DFT results

Calculations on rhombohedral Ta3MnLi2O8 [R3m] with PBEsol yield a lattice constant a of 5.944 Å, a lattice constant c of 15.52 Å, a density of 7.760 g/cm³, a mean distance to the nearest neighbour of 1.997 Å and a mean distance from Li to its 4 nearest neighbours of 2.067 Å.

Calculations on the (010) surface of Sc2TiSiO7 [Cm] (4.3 Å film) with HSE03 yield a calculated band gap of 4.6 eV.

Calculations on the (010) monoclinic Ni2PdCo surface [C2/m] (film 6.5 angstroms in thickness) with MACE-MPA-0 (machine-learned potential) yield a surface energy of 2.0 J/m2.

Calculations on monoclinic BiSbTe3 [C2/m] with PET-MAD-S 1.6+D3(BJ) (machine-learned potential) yield a formation energy of -0.2 eV/atom.

Calculations on the (100) orthorhombic GeSc2SeTe3 surface [Imm2] (film 5.8 angstroms in thickness) with PBE yield an electron affinity of 4.1 eV.

Calculations on a (10-10)-oriented surface of moncheite (PtTe2) (film 3.5 angstroms in thickness) with PBEsol yield a mean distance to the nearest neighbour of 2.615 Å, a distance between the film's outermost nuclei of 1.704 Å and a shortest distance between two atoms of 2.615 Å.

Calculations on the (001) monoclinic CoRuSi2 surface [P2_1] (film 13.7 angstroms in thickness) with PBEsol yield a density of states within about 0.2 eV of the Fermi level of 0.519 states/eV per atom, a spin polarisation near the Fermi level of -6.29 % and a largest spin moment on one atom of 0.534 μB.

Calculations on Ta3MoO6 [R3] with PBEsol yield a volume of 11 Å³/atom.

With PET-OMAD-S (machine-learned potential), we obtain for rhombohedral Ga6InAs2Sb5 [R3m] an elastic constant C44 of 23.13 GPa, a Poisson's ratio (Hill average) of 0.278 and a Vickers hardness (empirical estimate) of 4.008 GPa.

Calculations on Hg2PI [R3m] with vdW-DF-cx yield a lowest optical phonon at the zone centre (negative if imaginary) of 28.05 cm⁻¹.

With SevenNet-0 (machine-learned potential), we obtain for VNbC2 [P4/mmm] a volume of 10 Å³/atom.

Calculations on orthorhombic ordered AuBr0.25Cl0.75 [Imm2] with PBEsol yield a mean distance from Br to its 2 nearest neighbours of 2.402 Å.

With PBEsol, we obtain for orthorhombic TiCuRbPN [Pmm2] an energy of mixing from RbCuTiN2 and RbCuTiP2 in the P-4m2 structure of 13.82 meV/atom.

Calculations on the (11-20) surface of Pb4SnSe4Te [R3m] (8.7 Å film) with MACE-MPA-0 (machine-learned potential) yield a surface energy of 0.2 J/m2.

Calculations on a neutral missing oxygen atom (v(O)) (3-fold site) in orthorhombic Ti3N2O3 [Cmcm] (48-atom supercell) with PBE yield a calculated widest gap near the Fermi level of 1.842 eV and a calculated gap between filled and empty levels of 0.000 eV.

Calculations on a neutral oxygen interstitial defect (O(i)) in hexagonal diamond Si [P6_3/mmc] (36-atom host supercell, chemical potentials taken from the elemental phases) with PBE yield a formation energy of -2.5 eV.

Calculations on the (001) tetragonal CdO surface [P4_2/mnm] (film 3.6 angstroms in thickness) with r2SCAN yield an ionization energy of 6.1 eV.

With PBEsol, we obtain for the (110) orthorhombic In4Au surface [Ccce] (film 11.1 angstroms in thickness) a mean distance to the nearest neighbour of 2.785 Å, a distance between the film's outermost nuclei of 10.21 Å and a shortest distance between two atoms of 2.742 Å.

Calculations on the (001) cubic Mg surface [Fm-3m] (film 11.3 angstroms in thickness) with PBE yield a density of states within about 0.2 eV of the Fermi level of 0.514 states/eV per atom.

Calculations on the (111) L12 Cu3Au surface [Pm-3m] (film 8.6 angstroms in thickness) with PBEsol yield a density of states within about 0.2 eV of the Fermi level of 0.296 states/eV per atom.

Calculations on a sheet of MoReS4 with PW91 yield a work function of 4.6 eV.

With MACE-MPA-0 (machine-learned potential), we obtain for S substituting for N (3-fold site) in GaB2N3 [Imm2] (1 in 15) a substitution energy of 3.1 eV.

Calculations on the (11-20) trigonal AlIn2P2As surface [P3m1] (film 4.2 angstroms in thickness) with HSEsol yield a calculated smallest direct gap of 2.687 eV.

Experiment gives SiO2 (amorphous) a mean surface energy of 0.26 J/m² (siloxane (Si-O-Si) surface). Calculations on the (110) beta-cristobalite SiO2 surface [I-42d] (film 7.1 angstroms in thickness) with PET-OMat-S (machine-learned potential) yield a surface energy of 1.9 J/m2.

With PBEsol, we obtain for the (010) orthorhombic NiFe2 surface [Immm] (film 6.8 angstroms in thickness) a net magnetic moment of 2.0 μB/atom.

Calculations on cubic Mg3CaO4 [Pm-3m] with rigid-ion Morse (force field) yield an energy of mixing from CaO and MgO in the Fm-3m structure of 140.5 meV/atom.

With PBE, we obtain for the (010) surface of β-TaNO [P21/c] (10.1 Å film) a surface energy of 3.0 J/m2.

Calculations on the (001) surface of FeF2 [P42/mnm] (4.2 Å film) with PBE (remark: not the ground state) yield a net magnetic moment of 1.3 μB/atom.

Calculations on a neutral missing selenium atom (v(Se)) (site 5 of 5) in trigonal Pt3TeSe5 [P3m1] (36-atom supercell) with rev-vdW-DF2 yield a density of states within about 0.4 eV of the Fermi level of 0.315 states/eV per atom.

With PBE, we obtain for a (001) film of CrP (about 9 Å thick, with Sb for the outermost P) a mean distance to the nearest neighbour of 2.373 Å, a height between the outermost atoms of 9.411 Å and a distance from a replaced site to the nearest atom of the rest of the film of 2.745 Å.

Calculations on a sheet of CdSnI3Br [Cm] (1 layer) with LDA yield a calculated band gap of 1.7 eV.

Calculations on triclinic MgCaGe4O10 [P1] with r2SCAN yield a density of 4.869 g/cm³, a mean distance to the nearest neighbour of 1.825 Å, a lattice constant a of 5.286 Å, a lattice constant b of 5.532 Å, a lattice constant c of 6.899 Å and a mean distance from Ca to its 8 nearest neighbours of 2.455 Å.